DFT results

At the BEEF-vdW level, Ca2HfVN4 (space group P2/m) (on the lattice of Ca2HfTaN4) shows a spin polarisation near the Fermi level of 86.97 % and a largest spin moment on one atom of 0.964 μB. According to r2SCAN+D3(BJ), TiSTe (space group P-6m2, #187) (cell parameters taken from MoSTe) (remark: doubtful) has a spin polarisation near the Fermi level of 46.18 % and a largest spin moment on one atom of 0.445 μB. According to PBEsol, FeIr7 (space group Fm-3m) (remark: not the ground state) has a spin polarisation near the Fermi level of 26.01 % and a largest spin moment on one atom of 2.751 μB. At the r²SCAN level, NiCu3 (space group C2/m, #12) (remark: doubtful) shows a spin polarisation near the Fermi level of -29.84 %. At the PBEsol level, Cr6PdPtN2 (space group Fm-3m, #225) (strained +6.75% in shear between [001] and [110]) (remark: doubtful) shows a spin polarisation near the Fermi level of 5.33 % and a shear stress of 9.056 GPa. At the HSE06 level, ScCo4Au (space group F-43m, #216) shows a spin polarisation near the Fermi level of -41.78 % and a largest spin moment on one atom of 1.972 μB. According to r2SCAN+rVV10, Ti5Co (space group P4/mmm) has a spin polarisation near the Fermi level of 0.86 % and a largest spin moment on one atom of 1.190 μB. According to OFR2, VFeSb (space group P6_3/mmc, #194) (remark: doubtful) has a spin polarisation near the Fermi level of 37.40 % and a largest spin moment on one atom of 1.060 μB. According to PBEsol, Tl2VF6 (space group Fm-3m, #225) has a spin polarisation near the Fermi level of 100 % and a largest spin moment on one atom of 0.832 μB. At the r²SCAN level, Mn3Ir (space group Pm-3n, #223) (remark: not the ground state) shows a spin polarisation near the Fermi level of -35.35 % and a largest spin moment on one atom of 3.851 μB. Experiment gives Mn3Ir (phase not stated) an ordered moment of 2.6 μB (for Mn). According to r2SCAN+rVV10, TiMo2CN2 (space group P3m1, #156) has a spin polarisation near the Fermi level of -52.12 % and a largest spin moment on one atom of 0.271 μB. According to HSE06, Sc3CoIn2 (space group P4/mmm, #123) (under biaxial strain of +2.4% in the (110) plane) (remark: doubtful) has a spin polarisation near the Fermi level of 7.62 % and an energy relative to the unstrained cell of 10.94 meV/atom. According to r²SCAN, HfCo2Cu (space group P4/mmm, #123) (cell parameters taken from HfRh2Cu) (remark: doubtful) has a spin polarisation near the Fermi level of -41.22 %. According to PBEsol, Fe2Ni (space group Fd-3m, #227) has a spin polarisation near the Fermi level of -27.22 % and a largest spin moment on one atom of 2.022 μB. At the HSE12s level, CoGe2 (space group Pnnm, #58) (cell parameters taken from IrGe2) (remark: doubtful) shows a spin polarisation near the Fermi level of 99.68 %. At the r²SCAN level, BaCrF6 (space group R-3m, #166) shows a spin polarisation near the Fermi level of 100 % and a largest spin moment on one atom of 1.783 μB.